DFT results

amorphous In-Ga-Zn oxide (In:Ga:Zn = 1:3:6), O atom (bonded to 2 In and 2 Zn; 3.00 Å from the defect) at an O vacancy (charge 0; the missing O was bonded to 4 Zn; nearest metals Zn at 1.6 Å, Zn at 1.7 Å, Zn at 1.8 Å, Zn at 1.9 Å and Zn at 2.7 Å); LAK on r²SCAN geometries (remark: such values missed their lab check; a learned potential made the glass); quadrupole coupling C_Q of ¹⁷O: 2.35 MHz
NH/a-Al2O3 with 7.2 surface OH groups per nm², coverage 0.90 per nm², intact; ωB97M-V//r²SCAN+rVV10 (remark: not checked against measurements; one small patch, and a learned potential made the glass; the surface is metastable, as it has a lower form; at best metastable, as a reacted form is lower in r2SCAN+rVV10; a bond of the surface opens); adsorption energy (negative if bound): -1.39 eV
reaction of the MoO3 model cluster MoO2(OH)-OMoO2OH with two molecules of HF in water that breaks the Mo–O bond, 3 further explicit waters, etchant at 1 mol/L, its parts already together, an alternative to the lowest path found, a path on which the metal first binds the new group; ωB97M-V/SMD//B3LYP-D4 (remark: this method missed its lab check; the metal has fewer neighbors than in many solids, so may react far more easily than its film; the metal may hold too few waters; ωB97M-V's barriers on metals are below measured ones; forms with a further bridge, which can be much lower, were left out); Gibbs energy barrier at 25 °C (largest rise from the reactants or any minimum reached first): 39.3 kJ/mol
Cl-passivated Si(100)-2×1 surface made up of Cl–Si–Si–Cl dimers, band of the Si-Cl stretch of Cl bonded to Si (mixed with the motion of the slab's own bonds; the lower in wavenumber of 2 such; 7 modes per cell), 1.2 nm² cell; DFT-PBEsol (remark: not checked against measurements); infrared intensity (per cell, field normal to the surface): 0.0 km/mol
a-SiO2 (4.1 OH/nm²), Cl atom (bonded to Ta; Cl-Ta 2.26 Å) of intact adsorbed TaCl5, coverage 0.69 per nm²; r²SCAN ΔSCF on r²SCAN+rVV10 geometries (remark: its lab check passed, but had no case like this; one small patch, and a learned potential made the glass; the surface is metastable, as it has a lower form); core-level Cl 2p3/2 binding energy (from the vacuum level of the adsorbate-free surface, calibrated to one measured line): 205.06 eV
SiHBr⁺ formation from gaseous SiHBrI⁺ by neutral loss of I; ωB97M-V//ωB97X-D3(BJ) (remark: not checked against measurements); dissociation energy at 0 K: 3.28 eV
hydrogen-assisted abstraction Rh(CH2CHCH2)3* + H* → Rh(CH2CHCH2)2* + CH3CHCH2* on Rh(111) precovered with 5.1 H per nm², 1.57 nm² cell; rev-vdW-DF2 (remark: this method missed its lab check on clean surfaces' barriers; a lower path, on which other bonds change too, may exist; only an estimate, as no saddle converged; the clean surface's cell may differ in width; the clean surface's value is doubtful); energy of the transition state less that on the clean surface, both relative to the gas: 0.07 eV
Al2Cu (space group #140), bound S–vacancy pair, with the vacancy on the Cu site,, S next to 5 Al and 1 Cu, one Al atom moved from its own site to a site of Cu, including the vacancy's formation, S taken from S2 gas, removed Cu referred to the pure element; DFT-r2SCAN (remark: not checked against measurements); solution energy (without zero-point energy): 0.40 eV; solution energy (with zero-point energy): 0.43 eV
In-Ga-Zn oxide (amorphous, 3:1:2 metal atomic ratio), In atom (neighbours O at 2.11, 2.12, 2.12, 2.19, 2.30 and 2.33 Å; nearest metal Zn at 3.17 Å), defect-free, quenched sample 3; DFT-r2SCAN (remark: not checked against measurements; a learned potential made the glass); initial-state In 1s binding-energy shift (relative to its element's mean in the defect-free film): -0.34 eV
bare wz-ZnO(10-10), reaction Zn* + 2 HCl(g) + TMEDA(g) → Zn vacancy holding 2 H + ZnCl2(TMEDA)(g) (TMEDA = tetramethylethylenediamine) at a top Zn atom (originally bonded to 3 O), 1.34 nm² cell; r²SCAN+rVV10 (remark: not checked against measurements); overall reaction energy per atom removed: -3.09 eV
Ce-substituted Pca2₁ Hf0.5Zr0.5O2, 25% of cation sites, stress-free, one quasi-random Hf12Zr12Ce8O64 cell, single domain, axis 1 the long one and 3 along the polarization as counted from fluorite; DFT-r2SCAN (remark: not checked against measurements; functionals disagree widely); piezoelectric constant d33: -1.5 pm/V; piezoelectric constant d33,f of a clamped film (along c): -2.85 pm/V
AlOF in the amorphous phase, ligand transfer F* + SiCl2(CH3)2 → Cl* + SiFCl(CH3)2, which hands Cl to a top Al atom (originally bonded to 4 F and 2 O), 1.39 nm² cell; r²SCAN+rVV10 (remark: one site of one small amorphous model; the starting site has a lower form); Bader charge of the reacting F atom at the transition state: -0.91 e; Bader charge of the reacting Si atom at the transition state: 2.94 e; Bader charge of the reacting Cl atom at the transition state: -0.78 e
monoclinic HfO2 (space group P21/c), Cu on Hf's site; DFT-HSE06 (remark: less sure for a partly filled d or f shell; a charge may not be stable; the host's gap may be too narrow; this method missed its lab check); transition level above valence band (+2/+1): 0.60 eV; transition level below conduction band (+2/+1): 5.09 eV
the gas-phase dissociation TiCl3(NHMe)⁻ → TiCl3 + NHMe⁻; ωB97M-V//ωB97X-D3(BJ) (remark: not checked against measurements; unsure, as CCSD(T) disagrees); dissociation energy at 0 K: 5.02 eV
process BClI2(g) + e⁻ → BClI(g) + I⁺(g) + 2e⁻; r²SCAN-D4//ωB97X-D3(BJ) (remark: not checked against measurements); thermochemical threshold energy at 0 K: 13.62 eV
an extra Pb atom in amorphous Al2O3, Fermi level at mid-gap; HSE06 on r²SCAN geometries (remark: not checked against measurements; a learned potential made the glass); most stable charge state: 2 e
otherwise H-terminated Ge(110), reaction GeH3CH3(g) → GeH2CH3* + H* (dissociative adsorption) at two bonded surface atoms (bare Ge and bare Ge), 1.36 nm² cell; HSE06-D3(BJ)//r²SCAN+rVV10 with a ωB97M-V cluster correction (remark: r2SCAN+rVV10 missed its lab check on barriers); activation barrier (from the adsorbed state): 0.90 eV; transition-state energy (relative to the separated reactants): 0.38 eV; reverse barrier: 2.22 eV; overall barrier (largest rise from any state to a later one): 0.90 eV
freestanding ZrO2 membrane with (-111) faces and 5 cation layers, derived from the monoclinic P21/c polymorph, bare; r²SCAN on r²SCAN+rVV10 geometries (remark: not checked against measurements); surface energy (mean of both faces): 1.14 J/m2; energy relative to the bulk monoclinic (P21/c) phase: 315.8 meV per cation; magnitude of the difference between its faces' vacuum levels: 0.00 eV
GeH(SiH3)(OH)-H + H2O (aqueous Ge-H cleavage, SiGe cluster model), 3 further explicit waters, in pure water, direct path with no adduct; LC-ωPBE-D3(BJ)/SMD//B3LYP-D4 (remark: this method missed its lab check; ωB97M-V's barriers for Ge and SiGe are far above those from measured etch rates); Gibbs energy barrier at 25 °C (largest rise from the reactants or any minimum reached first): 162.6 kJ/mol; log10 of the Eyring rate per bond in s⁻¹ (25 °C, in pure water): -15.7
AlSn3Zr5 (space group #193), r2SCAN structure; DFT-PBEsol; mean Fermi velocity: 3.23 ×10⁵ m/s
gaseous Ru(CO)3(PH3)⁻, doublet, anion of: tricarbonyl(phosphine)ruthenium; ωB97X-D3(BJ); zero-point energy: 1.391 eV
hexagonal La2O3 (space group #164), C_La center, charge +3, spin 1, about C1 symmetry; r²SCAN on HSE06 geometries (remark: a lower, rearranged state exists; not fully relaxed); net spin on all the C atoms: 0.00 electrons; net spin on all the La atoms: -0.01 electrons; net spin on all the O atoms: 2.01 electrons
Ru(0001) with 0.25 ML of adsorbed Cl; DFT-PBEsol (remark: the added element's arrangement is assumed); work function: 4.73 eV
the reaction NbCp(CO)2* → Nb(CO)2* + (Cp)* on Si-terminated NbSi2(10-12); optB88-vdW//rev-vdW-DF2 (remark: the same calculation in rev-vdW-DF2 missed its lab check; a much lower path may exist; DFT didn't follow the whole path); activation barrier from the adsorbed reactant: 2.20 eV